## TaWMo₂Se₈ (Cm, No. 8), neutral Mo interstitial (Moᵢ), 24 atoms/cell
OFR2 results
remark: doubtful: the cells may differ in a second way, such as a distortion that only some of them made, so their differences needn't come from the stated change
density of states within about 0.4 eV of the Fermi level: 0.257 states/eV per atom

## AgCu₂ (Fd3̄m, No. 227)
SCAN results
density of states within about 0.4 eV of the Fermi level: 0.295 states/eV per atom

## Ta₄Ir₄Al₇Pb (Fmm2, No. 42), two dopants in close proximity
PBEsol results
density of states within about 0.4 eV of the Fermi level: 0.364 states/eV per atom

## Ti₃Mo₂Co (P4/mmm, No. 123)
PBEsol results
density of states within about 0.4 eV of the Fermi level: 1.091 states/eV per atom
spin polarisation near the Fermi level: -0.50 %
largest spin moment on one atom: 0.203 μB

## Sn3Ge7Si2 (P3m1), Al substituting for Sn (next to 1 Ge and 3 Sn), 1 in 9
HSE06 results
remark: doubtful
density of states within about 0.4 eV of the Fermi level: 0.058 states/eV per atom

## PuSe (Fm-3m), Ta substituting for Pu, 1 in 16
vdW-DF2 results
density of states within about 0.4 eV of the Fermi level: 2.586 states/eV per atom
spin polarisation near the Fermi level: 87.22 %
net spin moment of the cell: 84.77 μB
largest spin moment on one atom: 5.476 μB

## Fe₂Al₃Si (Fd3̄m, No. 227), Sb atom occupying a Fe lattice site (Sb_Fe), 1 of 8 replaced
PBEsol results
remark: doubtful: the average over energy may be far from the value at the Fermi level itself, and can even change the other way
density of states within about 0.4 eV of the Fermi level: 0.482 states/eV per atom

## Sr5IrSnN2 (P4/mmm)
BLYP results
remark: not the ground state
density of states within about 0.4 eV of the Fermi level: 0.603 states/eV per atom
spin polarisation near the Fermi level: -7.17 %
largest spin moment on one atom: 0.814 μB

## Ba₂MoO₄ (I4/mmm, No. 139), neutral Mo vacancy (V_Mo), 35 atoms/cell
BLYP results
density of states within about 0.4 eV of the Fermi level: 0.320 states/eV per atom

## La₂Ni₄AgP₃ (P4̄m2, No. 115), neutral Ag-on-Ni antisite (Ag_Ni) (site 3 of 3), 30 atoms/cell
PBEsol results
density of states within about 0.4 eV of the Fermi level: 0.550 states/eV per atom

## In4SSe2Te3 (Cm), Br substituting for Te (site 1 of 3), 1 in 9
SOGGA results
density of states within about 0.4 eV of the Fermi level: 0.199 states/eV per atom

## 1T-TiTe2 (P-3m1), Se substituting for Te, 1 in 18
BEEF-vdW results
density of states within about 0.4 eV of the Fermi level: 0.541 states/eV per atom

## TiFeCo₄ (F4̄3m, No. 216)
WC results
density of states within about 0.4 eV of the Fermi level: 1.218 states/eV per atom
spin polarisation near the Fermi level: -55.59 %
largest spin moment on one atom: 2.760 μB

## Ti4SnC2Se (P-6m2)
LDA results
density of states within about 0.4 eV of the Fermi level: 0.434 states/eV per atom

## MoAl₁₂ (Im3̄, No. 204)
PBEsol results
remark: doubtful
density of states within about 0.4 eV of the Fermi level: 0.319 states/eV per atom

## LaY₄ (R3̄m, No. 166), neutral La vacancy (V_La), 35 atoms/cell
HSE06 results
density of states within about 0.4 eV of the Fermi level: 1.341 states/eV per atom